Computed values

Si2H6 adsorbed on Ru/Si-terminated CsCl-type RuSi(110) precovered with 2.1 tmm per nm², 0.97 nm² cell, tmm: trimethylenemethane by rev-vdW-DF2 (remark: an adsorbate has partly split; it may split as it lands) => shortest Si–Ru bond length between adsorbate and surface 2.38 angstrom, shortest H–Ru bond length between adsorbate and surface 1.69 angstrom, max. Si-H bond length (adsorbate) 1.80 angstrom, adsorbate Si–Si bond length 2.88 angstrom